Simulation summary

Crystal & Space group & System & Functional & Remark & Result \\
\hline
protolytic elimination of HI from Ta(CH3O)I4 + CH3OH to form Ta(CH3O)2I3 in the gas phase & - & - & ωB97X-D3(BJ) & - & reaction entropy at 298 K and 1 bar -24.5 J/(mol K); zero-point contribution to the reaction enthalpy -10.9 kJ/mol \\
Ru(CH3NC(CH3)NCH2)(Me-amd) adsorbed on Ru(10-15) & - & Me-amd: N,N'-dimethylacetamidinate & optB88-vdW//rev-vdW-DF2 & the same calculation in rev-vdW-DF2 missed its lab check & formation energy (against Ru(s), CH4(g), NH3(g) and H2(g)) 5.08 eV \\
O vacancy near the interface of SiO2 on the ±c polar faces of 4H-SiC & - & 1.2 Å into the amorphous SiO2 from interface 2, the C face, (000-1), of 4H-SiC against SiO2, total charge 0, reaction: Si-Si + H2O → Si-OH + H-Si & HISS & one path at one site in one model; the top is that of the reactants' approach, before the bond breaks; the bond breaks after this top; not checked against measurements & energy of the transition state relative to the neutral site alone and H2O in the gas -0.29 eV \\
Si2H6 adsorbed on Si-terminated Mo3Si(110) precovered with 7.4 Br per nm² & - & 1.35 nm² cell & rev-vdW-DF2 & - & net Bader charge on the adsorbate 0.00 e; work function change on adsorption -0.01 eV; highest harmonic wavenumber of the adsorbate 2162 cm-1 \\
InAlP2 (P-4m2) doped with silicon to 6.8×10²⁰ cm⁻³ (6.25% of the indium sites) & - & ordered alloy, periodic array of neutral dopants, at the undoped r2SCAN lattice, no spin-orbit coupling & r²SCAN & the same calculation in HSE06 missed its lab check & calculated change in the band gap on doping (between the host-like band edges) -0.029 eV \\
a-InGaZnO (In:Ga:Zn = 10:1:1) & - & In atom (bonded to 5 O at 2.06 to 2.28 Å), defect-free, quenched sample 6 & r2SCAN with semicore states & such values missed their lab check, which had only other elements; a learned potential made the glass & quadrupole coupling C_Q of ¹¹⁵In 202 MHz \\
amorphous InZnO_x (In/Zn = 1/2) & - & Zn atom (bonded to 4 O; 2.61 Å from the defect) at interstitial H (charge +1; as a hydroxyl; nearest metals Zn at 2.4 Å, Zn at 2.5 Å, Zn at 2.6 Å, In at 2.7 Å and Zn at 3.0 Å) & HSE06 on r2SCAN geometries & such values missed their lab check; a learned potential made the glass & quadrupole coupling C_Q of ⁶⁷Zn 23.6 MHz \\
SiHCl3 on PtSi(011) (axes b < a < c), Si termination, precovered with 6.3 Cl per nm² & - & 1.58 nm² cell & rev-vdW-DF2 & - & Cl-Si bond length within the adsorbate 2.05 Å; Si-H bond length within the adsorbate 1.48 Å \\
monoclinic HfO2 & P2_1/c & defect pair of carbon at the oxygen position and titanium at the hafnium position (C_O–Ti_Hf), charge +1, spin 1/2, on the O site with 3 Hf at a mean 2.08 Å, about C1 symmetry, nucleus: O with 2 Hf at 2.01 to 2.02 Å and 1 Ti at 2.23 Å, 2.59 Å from the atom with the most spin & DD-PBE0 on HSE06 geometries & this charge is never the stable one & isotropic ¹⁷O hyperfine coupling a -9.96 MHz; axial ¹⁷O hyperfine coupling b (A∥ = a + 2b) -5.72 MHz; net spin on the atom (in its Voronoi cell) 0.040 electrons \\
O vacancy near the interface of HfO2/SiO2 on Si(001) (model 2) & - & 4.6 Å into the amorphous HfO2 from interface 3, the second interface of SiO2 with HfO2, at a site bonded to 3 Hf, Fermi level at the VBM of Si, against O2 molecules & HSE06 & one site in one model; not checked against measurements & formation energy (charge 0) 6.76 eV \\
the gas-phase oxidative addition Cu(acac) + CH4 → CuH(acac)(CH3) & - & acac: acetylacetonate & ωB97M-V//ωB97X-D3(BJ) & this method missed its lab check on transition metals' reaction enthalpies; a species has a lower, rearranged form; a species is a high-lying triplet, not what would really form & reaction enthalpy at 298 K 264.2 kJ/mol; Gibbs energy of reaction at 100 °C and 1 bar 299.3 kJ/mol; Gibbs energy of reaction at 200 °C and 1 bar 308.8 kJ/mol; Gibbs energy of reaction at 300 °C and 1 bar 317.8 kJ/mol; Gibbs energy of reaction at 400 °C and 1 bar 326.5 kJ/mol \\
interstitial hydrogen in amorphous indium silicon oxide (In:Si = 14:1) & - & charge -1, with H bonded to In at 1.76 Å, and 2.35 Å from the nearest O & r²SCAN & a learned potential made the glass; this method's wavenumbers just missed their lab check & highest harmonic wavenumber of H 1654 cm-1; Bader charge of H -0.38 e \\
non-crystalline La2O3 & - & reaction La-O + H2 → La-H + H-O of one molecule with one La-O bond, at one 2.44 Å bond picked for a low transition state, with the attacked La bonded to 6 O, and the leaving O to 4 La at angles of 90°, 119° and 137° to the bond & r2SCAN+rVV10 & barely checked against measurements; a learned potential made the glass; probably about 0.2 eV too low, to judge by coupled cluster on molecules; the search is unsure in glasses with a metal; the attacked bond doesn't fully break & transition-state energy (relative to the free gas and the empty glass) 0.11 eV; activation barrier (from the molecule's lowest state beside the bond) 0.10 eV \\
ZrB2 & P6/mmm & sodium at the zirconium position (Na_Zr) & RPBE on r2SCAN geometries & not checked against measurements; may not be converged with the cell's size & solution energy (against bulk Na and bulk Zr) 4.32 eV \\
the reaction SiH3N(C(CH3)(NCH(CH3)2))(CH(CH3)2)* → iPr-amd* + SiH3* on Si-terminated NiSi2(111) & - & iPr-amd: N,N'-diisopropylacetamidinate & optB88-vdW//rev-vdW-DF2 & the same calculation in rev-vdW-DF2 missed its lab check; a lower, chelated state may have been missed & activation barrier from the adsorbed reactant 0.41 eV \\
MgO & Fm-3m & Ti on Mg's site next to a vacancy of Mg, charge -2, spin 1, about C2v symmetry, nucleus: O with 6 Mg at 2.07 to 2.18 Å, 4.7 Å from the atom with the most spin, mean of 4 alike & PBEsol on HSE06 geometries & - & isotropic ¹⁷O hyperfine coupling a -1.50 MHz; axial ¹⁷O hyperfine coupling b (A∥ = a + 2b) -0.13 MHz; quadrupole coupling eQVzz/h of ¹⁷O 0.25 MHz; net spin on the atom (in its Voronoi cell) 0.001 electrons \\
*HCOOH → *HCOO + *H on CO*-precovered Ir(111), 7.8 CO* nm⁻² & - & 1.03 nm² cell & rev-vdW-DF2 & not checked against measurements & reaction energy (each species adsorbed separately) -0.52 eV \\
aluminum-doped 4H-SiC (P6_3mc) with [Al_C] = 3.8×10²⁰ cm⁻³ (0.781% of that sublattice) & - & periodic array of neutral dopants, site beside 4 Si (quasi-cubic), at the undoped r2SCAN lattice, site symmetry 3m, no spin-orbit coupling & TASK on r2SCAN geometries & not checked against measurements; another form is close in energy, and other methods may prefer it & shift on doping of the lowest level into which the conduction band edge splits (minority spin) 0.001 eV; spectral weight of the lowest level into which the conduction band edge splits (minority spin) 64 %; shift on doping of the second-lowest level into which the conduction band edge splits (minority spin) 0.045 eV; spectral weight of the second-lowest level into which the conduction band edge splits (minority spin) 30 % \\
a single Mo adatom at an A step (with a square microfacet) of Mg(0001) & - & - & transition-state theory on r2SCAN+rVV10 & this method missed its lab check on barriers; the adatom is metastable, as it's lower once it enters or rearranges the surface & rate per path of hopping along the step's foot (25 °C) 1.8e+06 s⁻¹; rate per path of hopping along the step's foot (100 °C) 3e+07 s⁻¹; rate per path of hopping along the step's foot (250 °C) 7.8e+08 s⁻¹; rate per path of hopping along the step's foot (400 °C) 4.7e+09 s⁻¹ \\
beta-Ga2O3 & C2/m & defect pair of beryllium at the gallium position and lithium at the gallium position (Be_Ga–Li_Ga), charge -2, spin 1/2, on the Ga site with 4 O at a mean 1.84 Å and the Ga site with 6 O at a mean 2.00 Å, about C1 symmetry, nucleus: Ga with 4 O at 1.82 to 1.88 Å, 1.88 Å from the atom with the most spin & PBEsol on HSE06 geometries & the isotropic part lacks core polarization & isotropic ⁶⁹Ga hyperfine coupling a -86.5 MHz; axial ⁶⁹Ga hyperfine coupling b (A∥ = a + 2b) 1.67 MHz \\
interstitial H in amorphous In-Ti oxide (In:Ti = 5:1) & - & charge -1, with H bonded to In at 1.79 Å, In at 1.93 Å, In at 2.16 Å, and 2.25 Å from the nearest O & r²SCAN & a learned potential made the glass; this method's wavenumbers just missed their lab check & highest harmonic wavenumber of H 1788 cm-1; Bader charge of H -0.47 e \\
alpha-Ge & - & substitutional copper impurity (Cu_Ge), at the measured lattice, charge -1, spin 1, about C3v symmetry, nucleus: Ge with 4 Ge at 2.45 to 2.46 Å, 8.0 Å from the atom with the most spin, mean of 6 alike & HSE06 & the ground state is unsure; probably depends on the cell's size; sensitive to the k-mesh; the isotropic part lacks core polarization & isotropic ⁷³Ge hyperfine coupling a -0.53 MHz; axial ⁷³Ge hyperfine coupling b (A∥ = a + 2b) -0.55 MHz \\
a-InGaZnO (In:Ga:Zn = 2:1:1) & - & O atom (bonded to 3 In and 1 Ga; 2.59 Å from the defect) at an O vacancy holding one H (charge -1; as H on metal; the missing O was bonded to 1 In, 2 Ga and 1 Zn; nearest metals Ga at 1.6 Å, Ga at 1.6 Å, Zn at 2.1 Å, In at 2.1 Å and In at 3.7 Å) & HSE06 on r2SCAN geometries & such values missed their lab check; a learned potential made the glass; it may ionize in a larger cell; metals trap two of the electrons, and in HSE06 such forms are almost never as stable as charge +1 & quadrupole coupling C_Q of ¹⁷O -3.02 MHz \\
ordinary Si-Si bond close to the interface of SiO2 with Si0.75Ge0.25(001) coherently strained to Si & - & 1.5 Å into the Si0.75Ge0.25 from interface 1, total charge 0, reaction: Si-Si + H2 → Si-H + H-Si & HISS + transition-state theory with a kT/h prefactor & one path at one site in one model; not checked against measurements & log10 of the zero-point-corrected forward rate per second (at 125 °C) -1.7; log10 of the zero-point-corrected forward rate per second (at 400 °C) 4.5; log10 of the zero-point-corrected reverse rate per second (at 125 °C) -5.9; log10 of the zero-point-corrected reverse rate per second (at 400 °C) 2.0 \\
amorphous InGaO_x (In/Ga = 2/1) & - & Ga atom (bonded to 6 O; 3.41 Å from the defect) at an O vacancy holding one H (charge -1; as H on metal; the missing O was bonded to 2 In and 1 Ga; nearest metals Ga at 1.5 Å, In at 2.0 Å, In at 2.6 Å, In at 3.2 Å and Ga at 3.2 Å) & LAK on r2SCAN geometries & such values missed their lab check; a learned potential made the glass; it may ionize in a larger cell; metals trap two of the electrons, and in HSE06 such forms are almost never as stable as charge +1; the sign means little, as η is near 1 & quadrupole coupling C_Q of ⁷¹Ga 13.0 MHz \\
TiN & Fm-3m & Ru randomly substituted for Ti, 2.9 per 100 lattice sites, or 6% of the Ti sites, atoms at rest, averaged over directions & LDA + Kubo-Greenwood on PBEsol geometries & - & residual resistivity 35.6 μΩ cm; residual resistivity per defect concentration 12 μΩ cm per % of sites \\
Si2N2O & Cmc2_1 & sinoite structure, axes c < b < a, in tension along [100], other stresses relaxed & r²SCAN & past the first instability in r2SCAN & shortest Si-N distance (among the unstrained crystal's neighbours, at the highest stress) 1.73 Å; longest Si-N distance (among the unstrained crystal's neighbours, at the highest stress) 1.99 Å; shortest Si-O distance (among the unstrained crystal's neighbours, at the highest stress) 1.88 Å; longest Si-O distance (among the unstrained crystal's neighbours, at the highest stress) 1.88 Å \\
the reaction SiH3Cl* → SiH2Cl* + H* on Si-terminated tetragonal WSi2(112) precovered with 16.9 F per nm² & - & 1.24 nm² cell & rev-vdW-DF2 & the layer has a lower arrangement that the search missed; the barrier may be too high, as the path starts above the reactants' lowest state; the surface itself rearranges; the layer rearranges into a higher form than its reference, and a lower one may exist; may include a further rebuilding of the surface & Si-H distance in the transition state (breaking bond) 2.11 Å; magnitude of the transition state's imaginary frequency (rigid slab) 813 cm-1; net Bader charge on the adsorbate in the transition state -0.20 e; zero-point correction to the forward barrier -0.03 eV \\
amorphous Ga-Zn oxide (Ga:Zn = 1:2) & - & O atom (bonded to 3 Ga; 2.99 Å from the defect) at an O vacancy holding one H (charge +1; as H on metal; the missing O was bonded to 1 Ga and 2 Zn; nearest metals Ga at 1.8 Å, Zn at 1.9 Å, Zn at 2.6 Å, Zn at 3.4 Å and Ga at 3.4 Å) & LAK on r2SCAN geometries & such values missed their lab check; a learned potential made the glass & quadrupole coupling C_Q of ¹⁷O 5.35 MHz \\
epitaxial Al0.25Ga0.75N constrained to the in-plane lattice of its GaN(0001) substrate & - & Ga atom (bonded to 3 N at 1.89 to 1.90 Å; 2.1 Å from the defect's centre; 0.9 Å into the GaN from the interface at the Ga face (0001) of GaN) at an N vacancy with added H (charge +2; 1.4 Å into the GaN from the interface at the Ga face (0001) of GaN) in a stack & HSE06 ΔSCF & atoms' shifts narrowly missed their lab check; one small model of the interface; the alloy is an ordered stand-in; the passivant doesn't stay bonded at the defect & core-level Ga 2p binding-energy shift (relative to the mean line inside the GaN without the defect) 1.49 eV \\
polar orthorhombic (Pca21) Hf0.5Zr0.5O2 with Mg on 6.25% of the cation sites and compensating vacancies on 3.12% of the O sites & - & (001) film at 0% biaxial strain, one quasi-random Hf15Zr15Mg2O62 cell, uniform polarization reversal with the polar and spacer layers swapping roles & r²SCAN & the same calculation in r2SCAN+rVV10 missed its lab check; real films switch at far lower fields & intrinsic coercive field from the path's steepest slope (forward) 9.1 MV/cm; intrinsic coercive field from the path's steepest slope (backward) 3.9 MV/cm \\
fluorinated wurtzite-phase ZnO(10-10) carrying 11.9 F/nm² & - & F atom (bonded to 2 Zn of the surface; one of 3 alike) of reacted NF3 (split into NO (with O from the slab, with no bond to the surface) and 3 × F (on Zn)), coverage 0.75 per nm² & r2SCAN ΔSCF on r2SCAN+rVV10 geometries & its lab check passed, but had no case like this; the surface is metastable, as it has a lower form; other products may be lower & core-level F 1s binding energy (from the vacuum level of the adsorbate-free surface, calibrated to one measured line) 691.41 eV \\